PET-MAD-S 1.6+D3(BJ) (machine-learned potential) gives ordered InSe$_{0.5}$S$_{0.5}$ (space group R3m, rhombohedral) a lowest zone-centre optic mode frequency (negative when imaginary) of 40.24 cm-1.
DFT-PBEsol predicts that ordered Sn$_{0.5}$Si$_{0.5}$C (space group R3m, rhombohedral) (under biaxial strain of +0.8% in the (0001) plane) has a lowest zone-centre optic mode frequency (negative when imaginary) of 167.8 cm-1.
SevenNet-l3i5+D3(BJ) (machine-learned potential) gives ordered CuInSe$_{1.5}$S$_{0.5}$ (space group C2, monoclinic) a lowest zone-centre optic mode frequency (negative when imaginary) of 47.92 cm-1.
MACE-MPA-0 (machine-learned potential) gives the niobium zirconium oxide NbZrO$_4$ (space group P$\bar{4}$m2, tetragonal) a lowest zone-centre optic mode frequency (negative when imaginary) of 39.23 cm-1.
DFT-PBEsol gives the indium silver lithium sulfide InAg$_3$Li$_4$S$_4$ (space group P$\bar{4}$3m, cubic) a lowest zone-centre optic mode frequency (negative when imaginary) of 39.76 cm-1.
MACE-MPA-0 (machine-learned potential) predicts that NbAu intermetallic (space group P4/nmm, tetragonal) has a lowest zone-centre optic mode frequency (negative when imaginary) of 43.56 cm-1.
DFT-r2SCAN predicts that the barium zirconium lead oxide Ba$_2$ZrPbO$_6$ (space group Fm$\bar{3}$m, cubic) has a lowest zone-centre optic mode frequency (negative when imaginary) of -78.75 cm-1.
PBE+D3(BJ) predicts that Al$_3$P$_2$As (space group P3m1, trigonal) has a lowest zone-centre optic mode frequency (negative when imaginary) of 75.54 cm-1.
MACE-MPA-0 (machine-learned potential) predicts that calcite-type scandium borate has a lowest zone-centre optic mode frequency (negative when imaginary) of 171.9 cm-1.
rigid-ion Morse (force field) gives ordered Mg$_{0.5}$Zn$_{0.5}$O (space group P4/mmm, tetragonal) ((001) plane strained biaxially by +3%, remaining dimensions unchanged) a lowest zone-centre optic mode frequency (negative when imaginary) of 158.4 cm-1.
PET-OMAD-S (machine-learned potential) gives the tin silicide Sn$_2$Si$_5$ (space group R3m, rhombohedral) a lowest zone-centre optic mode frequency (negative when imaginary) of 29.63 cm-1.
PET-MAD-S 1.6 (machine-learned potential) gives the tungsten molybdenum nitride WMo$_2$N$_3$ (space group P$\bar{6}$m2, hexagonal) a lowest zone-centre optic mode frequency (negative when imaginary) of 75.87 cm-1.